Computed values

Ti3AgTe6 [R-3], (11-20) surface, 9.8 Å film by HSE12s -> calculated band-gap energy 0.00 eV
AcLaS₄, slab model of the (010) surface, slab thickness of about 8 Å, indexed in the ordered cell, Ac atoms nearest the surface replaced with Sc by HISS -> calculated band-gap energy 2.46 eV
AgCu₅ (010) [Cmmm], 16.4-Å-thick slab by HISS -> calculated band-gap energy 0.00 eV
Ag₂Au₃In (112̄0) [P6̄m2], 7.4-Å-thick slab by HSE12s -> calculated band-gap energy 0.00 eV
Ca₂Pd₃, slab model of the (110) surface, t ≈ 9 Å, outermost Ca atoms replaced with La by hybrid DFT (HSE06) -> calculated band-gap energy 0.00 eV
Ga₃RuZr₂ (101̄0) [P6₃/mmc], 9.0-Å-thick slab by DFT (r2SCAN) -> calculated band-gap energy 0.00 eV
C₂NbTi (110) [P4/mmm], 6.6-Å-thick slab by DFT (PBEsol) -> calculated band-gap energy 0.00 eV
Mg₃Ni₄Sc (110) [P4/mmm], 6.5-Å-thick slab by DFT (r2SCAN) -> calculated band-gap energy 0.00 eV